Compound; Space group; Case; Functional; Remark; Result
trigonal HfTaNbC₃; P3m1; point defect Si_C (site 5 of 6), substituted fraction x = 1/24; AM05; doubtful: it includes the strain energy of another functional's geometry; substitutional energy 2.3 eV
AgZn2Ga; P4/mmm; (110) surface, 9.6 Å film; r²SCAN; doubtful; E_vac − EF 4.3 eV
tetragonal MgLa₂Y; I-4m2; (100) face, 4.9 Å thick layer; HISS; -; E_vac − EF 2.7 eV
orthorhombic Ga₃AlP₃As; Pmm2; -; LDA; -; "calculated largest energy gap near the Fermi level 1.345 eV; calculated E_LUMO − E_HOMO 1.345 eV"
Zr4CN; I41md; (110) surface, 10.8 Å film; GGA-PBEsol; -; DOS within ~0.2 eV of EF 0.771 states/eV per atom
tetragonal HfTi₃Mo₄N₄; I4mm; -; r²SCAN+D3(BJ)-ATM; -; "DOS within ~0.4 eV of EF 0.495 states/eV per atom; mixing enthalpy with respect to P4/nmm HfMoN and P4/nmm TiMoN 16.35 meV per atom"
monoclinic HfVS₂Se₂; Cm; ultrathin sheet, 1-layer; HSE06+D3(BJ); -; net spin moment 0.2 Bohr magnetons per atom
trigonal Hf₂ZrSiC₄; P3m1; -; DD-RSH-CAM; -; "calculated largest energy gap near the Fermi level 1.765 eV; calculated E_LUMO − E_HOMO 1.765 eV"
orthorhombic MgZn₂Te₃; C222₁; (110) face, 5.9 Å thick layer; HSE; -; calculated minimum direct energy gap 3.132 eV
rhombohedral Ca₄N₂BrI; R-3m; (11-20) face, 3.7 Å thick layer; HSE; -; ionization potential (IP) 3.7 eV
tetragonal CaPdGa₂Ge; I4mm; -; MACE-MPA-0 (machine-learned potential); -; volume 20 Å³ per atom
Ta3NbO10; Cm; N substituting for O (site 8 of 8), 10% N; TASK; -; "net μ_spin per cell 1 Bohr magnetons; max. atomic spin moment ms 0.603 Bohr magnetons"
tetragonal SrMnPdAs₂; I-4m2; -; HSE; -; net spin moment 0.8 Bohr magnetons per atom
monoclinic TiRu₆Si₅; C2/m; point defect Vac_Ru⁰ (next to 6 Ru, 7 Si and 1 Ti), 36-atom simulation cell, with respect to the elemental phases; PET-OMAD-S (machine-learned potential); -; E_form 2.2 eV
orthorhombic Ca₂HfO₄; Pbam; (100) face, 14.2 Å thick layer; GGA-PBEsol; -; electron affinity (EA) 3.1 eV
orthorhombic MgIn₃Ga₂O₈; Imm2; -; r²SCAN+D3(BJ); -; DOS within ~0.4 eV of EF 0.093 states/eV per atom
monoclinic NaCuP₆O₁₆; C2/m; -; N12; -; E_f -2.0 eV/atom
tetragonal Fe₄Co₃Pd; I4/mmm; (100) face, 5.8 Å thick layer; HSE; -; calculated band gap Eg 0.0 eV
hexagonal Zr₂S; P6₃/mmc; point defect Sn_Zr, substituted fraction x = 1/16; HSE; -; DOS within ~0.4 eV of EF 0.334 states/eV per atom
monoclinic Cs₂PbCd₂Se₄; C2/m; -; GGA-PBEsol; -; CBM effective mass 0.41 m0
cubic ScHfCuGa; F-43m; (110) face, 4.6 Å thick layer; HSE; -; max. atomic spin moment ms 0.343 Bohr magnetons
TiTaMn; I4mm; (110) surface, 10.7 Å film; HSE; -; DOS within ~0.2 eV of EF 0.527 states/eV per atom
clinopyroxene NaFeGe₂O₆; -; (001) face, 7.9 Å thick layer; HSE; not the ground state; net spin moment 0.5 Bohr magnetons per atom
monoclinic Zr₃MoRu₂Si₃; Cm; -; HSE; -; DOS within ~0.4 eV of EF 0.226 states/eV per atom